{"formula": "amorphous TiO2 with 4.1 OH per nm²", "case": "reaction O-H* + MoCp2H2 → O-MoH(C5H5)2* + H2 (MoCp2H2 = bis(cyclopentadienyl)dihydridomolybdenum), 1.46 nm² cell, gas at 10 Pa", "xc": "transition-state theory on optB88-vdW//r²SCAN+rVV10", "remark": "r2SCAN+rVV10 missed its lab check on sticking probabilities; one patch of a glass that a learned potential made", "Arrhenius Ea of the reaction from the adsorbed state at 250 °C [eV]": 1.21, "log10 of the rate constant from the adsorbed state in s⁻¹ at 250 °C": 2.1, "common logarithm of the rate coefficient for the reverse process (per second) at 250 °C": 5.8, "log10 of the reaction probability per surface collision at 250 °C": -1.8}
{"formula": "amorphous Al2O3 with 7.2 OH per nm²", "case": "reaction C2F3O2* + H2 → CF3COOH + H* at a full inhibitor layer of CF3COOH (bound by CF3COOH + OH* → C2O2F3* + H2O; 3.6 per nm²), 1.11 nm² cell, gas at 10 Pa", "xc": "transition-state theory on optB88-vdW//r²SCAN+rVV10", "remark": "r2SCAN+rVV10 missed its lab check on layers' densities and losses; one patch of a glass that a learned potential made; the slab has a lower form", "Arrhenius Ea of the reaction from the adsorbed state at 250 °C [eV]": 1.99, "log10 of the rate constant from the adsorbed state in s⁻¹ at 250 °C": -7.8, "common logarithm of the rate coefficient for the reverse process (per second) at 250 °C": 6.8, "Ea for desorption of the gaseous product (Arrhenius, 250 °C) [eV]": 0.89, "log10 k in s⁻¹ for the product desorption step at 250 °C": 8.5, "log10 of the reaction probability per surface collision at 250 °C": -20.9}
{"formula": "amorphous Si3N4 with 4.3 NH2 and 4.3 NH per nm²", "case": "reaction Co(CO)3(NO) → Co(CO)2(NO)* + CO, 1.16 nm² cell, gas at 10 Pa", "xc": "transition-state theory on r²SCAN+rVV10", "remark": "this method missed its lab check on sticking probabilities; its edge-sharing tetrahedra may be unusually reactive; one patch of a glass that a learned potential made; the adsorbed and transition states count from slightly different forms of the surface; the slab has a lower form", "Arrhenius Ea of the reaction from the adsorbed state at 250 °C [eV]": 1.09, "lg(A/s⁻¹) for the forward reaction of the adsorbed reactant, T = 250 °C": 12.8, "log10 of the rate constant from the adsorbed state in s⁻¹ at 250 °C": 2.3}
{"formula": "bare W(110)", "case": "reaction Hf(NMe2)4 → C8H23HfN4* + H* (by C-H scission; Hf(NMe2)4 = tetrakis(dimethylamido)hafnium) at a full inhibitor layer of C6H6 (bound by C6H6 → C6H5* + ½ H2; 2.7 per nm²), less one molecule per cell,, 1.48 nm² cell, gas at 10 Pa", "xc": "transition-state theory on rev-vdW-DF2//r²SCAN+rVV10", "remark": "not checked against measurements; with estimated vibrations", "Arrhenius Ea of the reaction from the adsorbed state at 250 °C [eV]": 0.51, "log10 of the rate constant from the adsorbed state in s⁻¹ at 250 °C": 8.2, "common logarithm of the rate coefficient for the reverse process (per second) at 250 °C": 1.0, "log10 of the reaction probability per surface collision at 250 °C": -6.0}
{"formula": "amorphous SiO2 with 4.1 OH per nm²", "case": "reaction O-H* + HfCl4 → O-HfCl3* + HCl at a full inhibitor layer of tris(dimethylamino)(methyl)silane (bound by SiMe(NMe2)3 + H* → SiC5H15N2* + C2H7N; 1.4 per nm²), 1.45 nm² cell, gas at 10 Pa", "xc": "transition-state theory on HSE06-D3(BJ)//r²SCAN+rVV10", "remark": "not checked against measurements; one patch of a glass that a learned potential made; the slab has a lower form; with estimated vibrations", "Arrhenius Ea of the reaction from the adsorbed state at 250 °C [eV]": 0.72, "log10 of the rate constant from the adsorbed state in s⁻¹ at 250 °C": 6.2, "log10 of the reaction probability per surface collision at 250 °C": -3.1}
{"formula": "clean Cu(111) surface", "case": "reaction phenol → OPh* + H* (by O-H scission), in-plane cell area 0.88 nm², pressure of the gas 10 Pa", "xc": "transition-state theory on r²SCAN+rVV10", "remark": "this method missed its lab check on sticking probabilities", "Arrhenius Ea of the reaction from the adsorbed state at 250 °C [eV]": 0.53, "lg(A/s⁻¹) for the forward reaction of the adsorbed reactant, T = 250 °C": 12.1, "log10 of the rate constant from the adsorbed state in s⁻¹ at 250 °C": 6.9, "common logarithm of the rate coefficient for the reverse process (per second) at 250 °C": 4.9, "log10 of the reaction probability per surface collision at 250 °C": -1.1}
{"formula": "a-WO₃ surface (4.1 OH nm⁻²) representing the native oxide of tungsten", "case": "reaction O-H* + Ru(tmm)(CO)3 → O-Ru(CO)3(tmm·H)* (Ru(tmm)(CO)3 = tricarbonyl(trimethylenemethane)ruthenium) at a full inhibitor layer of butylphosphonic acid (bound by BuPO3H2 + OH* → PC4H10O3* + H2O; 1.4 per nm²), in-plane cell area 1.46 nm², pressure of the gas 10 Pa", "xc": "transition-state theory on r²SCAN+rVV10", "remark": "not checked against measurements; one patch of a glass that a learned potential made; with estimated vibrations", "Arrhenius Ea of the reaction from the adsorbed state at 250 °C [eV]": 0.66, "lg(A/s⁻¹) for the forward reaction of the adsorbed reactant, T = 250 °C": 12.6, "log10 of the rate constant from the adsorbed state in s⁻¹ at 250 °C": 6.2, "common logarithm of the rate coefficient for the reverse process (per second) at 250 °C": 4.3, "log10 of the gross forward rate per site in s⁻¹ at 250 °C, not corrected for the reverse reaction": -1.1}
{"formula": "bare TiN(100)", "case": "reaction Ru(EtCp)2 → C14H17Ru* + H* (by C-H scission, on the surface's metal atoms; Ru(EtCp)2 = bis(ethylcyclopentadienyl)ruthenium) at a full inhibitor layer of methanethiol (bound by MeSH → CH3S* + ½ H2; 6.2 per nm²), less one molecule per cell,, 1.78 nm² cell, gas at 10 Pa", "xc": "transition-state theory on optB88-vdW//r²SCAN+rVV10", "remark": "not checked against measurements; a higher saddle may lie on the way; with estimated vibrations", "Arrhenius Ea of the reaction from the adsorbed state at 250 °C [eV]": 2.49, "log10 of the rate constant from the adsorbed state in s⁻¹ at 250 °C": -10.5, "common logarithm of the rate coefficient for the reverse process (per second) at 250 °C": 7.7, "log10 of the reaction probability per surface collision at 250 °C": -21.7}
{"formula": "Cu2O(100) with 5.6 bridging OH per nm² (a model of copper's native oxide), carrying the product of Mo(CO)6 → Mo(CO)5* + CO", "case": "reaction Mo(CO)5* + H2 → Mo(CO)5(H2) (which leaves the surface), in-plane cell area 1.43 nm², pressure of the gas 10 Pa", "xc": "transition-state theory on r²SCAN+rVV10", "remark": "not checked against measurements; an upper limit", "Arrhenius Ea of the reaction from the adsorbed state at 250 °C [eV]": 0.77, "lg(A/s⁻¹) for the forward reaction of the adsorbed reactant, T = 250 °C": 10.8, "log10 of the rate constant from the adsorbed state in s⁻¹ at 250 °C": 3.4, "common logarithm of the rate coefficient for the reverse process (per second) at 250 °C": 10.4, "log10 of the reaction probability per surface collision at 250 °C": -8.6}
{"formula": "Si(100) (2×1) reconstructed surface with every dimer atom capped by one H", "case": "reaction Si-H* + Ru(dmpd)2 → Si-Ru(dmpd)* + Hdmpd (with further changes of bonds; Ru(dmpd)2 = bis(2,4-dimethylpentadienyl)ruthenium), in-plane cell area 1.18 nm², pressure of the gas 10 Pa", "xc": "transition-state theory on HSE06-D3(BJ)//r²SCAN+rVV10", "remark": "r2SCAN+rVV10 missed its lab check on sticking probabilities; a lower path may exist; crowded by its periodic images; the saddle may be that of another motion; with estimated vibrations", "Arrhenius Ea of the reaction from the adsorbed state at 250 °C [eV]": 1.48, "log10 of the rate constant from the adsorbed state in s⁻¹ at 250 °C": -4.4, "common logarithm of the rate coefficient for the reverse process (per second) at 250 °C": -2.1, "log10 of the reaction probability per surface collision at 250 °C": -15.9}
{"formula": "clean Mo(110) surface", "case": "reaction Mo(C6H6)2 → C12H11Mo* + H* (by C-H scission) at a full inhibitor layer of (dimethylamino)trimethylsilane (bound by SiMe3(NMe2) → SiC5H14N* + ½ H2; 2.0 per nm²), less one molecule per cell,, in-plane cell area 1.54 nm², pressure of the gas 10 Pa", "xc": "transition-state theory on rev-vdW-DF2//r²SCAN+rVV10", "remark": "not checked against measurements; with estimated vibrations", "Arrhenius Ea of the reaction from the adsorbed state at 250 °C [eV]": 0.11, "log10 of the rate constant from the adsorbed state in s⁻¹ at 250 °C": 12.0, "common logarithm of the rate coefficient for the reverse process (per second) at 250 °C": 7.7}
{"formula": "hydroxylated m-ZrO₂(1̄11) with 4.5 × 10¹⁴ bridging OH/cm²", "case": "reaction O-H* + MoOF4 → O-MoOF3* + HF, in-plane cell area 1.33 nm², pressure of the gas 10 Pa", "xc": "transition-state theory on r²SCAN+rVV10", "remark": "this method missed its lab check on sticking probabilities; a lower path may exist; includes a rearrangement of the surface", "Arrhenius Ea of the reaction from the adsorbed state at 250 °C [eV]": 0.76, "lg(A/s⁻¹) for the forward reaction of the adsorbed reactant, T = 250 °C": 12.9, "log10 of the rate constant from the adsorbed state in s⁻¹ at 250 °C": 5.6}
{"formula": "clean Pt(111) surface", "case": "reaction Hf(MeCp)2Me2 → Hf(MeCp)Me2* + MeCp* (Hf(MeCp)2Me2 = dimethylbis(methylcyclopentadienyl)hafnium), in-plane cell area 1.07 nm², pressure of the gas 10 Pa", "xc": "transition-state theory on rev-vdW-DF2//r²SCAN+rVV10", "remark": "this method missed its lab check on sticking probabilities; a higher saddle may lie on the way; a lower, reacted state exists; crowded by its periodic images; its electronic state is in doubt; the saddle may be that of another motion", "Arrhenius Ea of the reaction from the adsorbed state at 250 °C [eV]": 0.07, "log10 of the rate constant from the adsorbed state in s⁻¹ at 250 °C": 11.8, "common logarithm of the rate coefficient for the reverse process (per second) at 250 °C": -3.5, "log10 of the reaction probability per surface collision at 250 °C": 0.0}
{"formula": "amorphous HfO2 with 6.7 OH per nm²", "case": "reaction [C6H5S]* + HfCl4 → Cl* + [C6H5S]HfCl3 at a full inhibitor layer of benzenethiol (bound by PhSH + OH* → C6H5S* + H2O; 4.2 per nm²), 1.19 nm² cell, gas at 10 Pa", "xc": "transition-state theory on r²SCAN+rVV10", "remark": "not checked against measurements; one patch of a glass that a learned potential made; other bonds change too; with estimated vibrations", "Arrhenius Ea of the reaction from the adsorbed state at 250 °C [eV]": 0.73, "lg(A/s⁻¹) for the forward reaction of the adsorbed reactant, T = 250 °C": 13.1, "log10 of the rate constant from the adsorbed state in s⁻¹ at 250 °C": 6.0, "log10 of the reaction probability per surface collision at 250 °C": -7.4}
{"formula": "amorphous InGaZnO₄ with 6.9 OH/nm²", "case": "reaction Ru(tmm)(CO)3 → Ru(tmm)(CO)2* + CO (Ru(tmm)(CO)3 = tricarbonyl(trimethylenemethane)ruthenium) at a full inhibitor layer of (dimethylamino)trimethylsilane (bound by SiMe3(NMe2) + H* → SiC3H9* + C2H7N; 3.4 per nm²), less one molecule per cell,, in-plane cell area 1.16 nm², pressure of the gas 10 Pa", "xc": "transition-state theory on optB88-vdW//r²SCAN+rVV10", "remark": "not checked against measurements; from a constrained structure, not a true saddle; one patch of a glass that a learned potential made; the slab has a lower form; with estimated vibrations", "Arrhenius Ea of the reaction from the adsorbed state at 250 °C [eV]": 2.39, "log10 of the rate constant from the adsorbed state in s⁻¹ at 250 °C": -9.9, "common logarithm of the rate coefficient for the reverse process (per second) at 250 °C": 10.7, "log10 of the reaction probability per surface collision at 250 °C": -21.2}
{"formula": "bare Ru(0001)", "case": "reaction HfCl4 → HfCl3* + Cl* at a full inhibitor layer of butylamine (bound by BuNH2 → C4H10N* + ½ H2; 2.5 per nm²), less one molecule per cell,, 1.57 nm² cell, gas at 10 Pa", "xc": "transition-state theory on r²SCAN+rVV10", "remark": "not checked against measurements; with estimated vibrations", "Arrhenius Ea of the reaction from the adsorbed state at 250 °C [eV]": 0.19, "lg(A/s⁻¹) for the forward reaction of the adsorbed reactant, T = 250 °C": 13.1, "log10 of the rate constant from the adsorbed state in s⁻¹ at 250 °C": 11.3, "common logarithm of the rate coefficient for the reverse process (per second) at 250 °C": 11.8, "log10 of the gross forward rate per site in s⁻¹ at 250 °C, not corrected for the reverse reaction": 4.1}
{"formula": "clean CoSi₂(111) terminated by a Si-Co-Si trilayer", "case": "reaction Hf(NMe2)4 → C8H23HfN4* + H* (by C-H scission; Hf(NMe2)4 = tetrakis(dimethylamido)hafnium), in-plane cell area 1.10 nm², pressure of the gas 10 Pa", "xc": "transition-state theory on r²SCAN+rVV10", "remark": "this method missed its lab check on sticking probabilities; with estimated vibrations", "Arrhenius Ea of the reaction from the adsorbed state at 250 °C [eV]": 1.20, "lg(A/s⁻¹) for the forward reaction of the adsorbed reactant, T = 250 °C": 13.2, "log10 of the rate constant from the adsorbed state in s⁻¹ at 250 °C": 1.6, "common logarithm of the rate coefficient for the reverse process (per second) at 250 °C": 10.1, "log10 of the reaction probability per surface collision at 250 °C": 0.0}
{"formula": "amorphous MoO3 with 4.1 OH per nm² (a model of molybdenum's native oxide), carrying the product of Mo(CO)6 → Mo(CO)5* + CO", "case": "reaction Mo(CO)5* + H2 → Mo(CO)5(H2) (which leaves the surface), in-plane cell area 1.46 nm², pressure of the gas 10 Pa", "xc": "transition-state theory on HSE06-D3(BJ)//r²SCAN+rVV10", "remark": "not checked against measurements; from a constrained structure, not a true saddle; one patch of a glass that a learned potential made; the precursor's own reaction is doubtful; with estimated vibrations", "Arrhenius Ea of the reaction from the adsorbed state at 250 °C [eV]": 0.51, "log10 of the rate constant from the adsorbed state in s⁻¹ at 250 °C": 7.4, "log10 of the reaction probability per surface collision at 250 °C": -5.1}
{"formula": "Si0.5Ge0.5(100), with OH on each dimer's Si and H on its Ge, on alternate sides of the row", "case": "reaction OH* + BuSH → SBu* + H2O (BuSH = butanethiol), in-plane cell area 1.22 nm², pressure of the gas 10 Pa", "xc": "transition-state theory on HSE06-D3(BJ)//r²SCAN+rVV10", "remark": "r2SCAN+rVV10 missed its lab check on sticking probabilities; one random arrangement of the alloy; with estimated vibrations", "Arrhenius Ea of the reaction from the adsorbed state at 250 °C [eV]": 1.35, "log10 of the rate constant from the adsorbed state in s⁻¹ at 250 °C": -1.4, "common logarithm of the rate coefficient for the reverse process (per second) at 250 °C": 0.4, "log10 of the reaction probability per surface collision at 250 °C": -12.6}